the study of adsorption in HSE06 (starting from r²SCAN+rVV10's structures) predicts that orthorhombic Ca2Ge (001) has an energy of sulfur adsorption with the Heyd–Scuseria–Ernzerhof (HSE06) functional of -2.19 eV.
the study of adsorption in HSE06 (starting from r²SCAN's structures) gives Ga3CuY (112) in I-4m2 an energy of sulfur adsorption with the Heyd–Scuseria–Ernzerhof (HSE06) functional of -1.497 eV.
the study of adsorption in HSE06 (starting from r²SCAN's structures) predicts that the (100) surface of Hg2BeTe3 in Cmc21 has an energy of sulfur adsorption with the Heyd–Scuseria–Ernzerhof (HSE06) functional of 0.98 eV.
the study of adsorption in HSE06 (starting from r²SCAN's structures) predicts that NiHf3Ge3 (001) in C2/m has an energy of sulfur adsorption with the Heyd–Scuseria–Ernzerhof (HSE06) functional of -2.16 eV.
the study of adsorption in HSE06 (starting from r²SCAN's structures) predicts that the (123) surface of Ba3Ag11 in Immm has an energy of sulfur adsorption with the Heyd–Scuseria–Ernzerhof (HSE06) functional of -1.704 eV.
the study of adsorption in HSE06 (starting from r²SCAN's structures) predicts that the (010) surface of Li5Cu7 in C2/m has an energy of sulfur adsorption with the Heyd–Scuseria–Ernzerhof (HSE06) functional of -2.42 eV.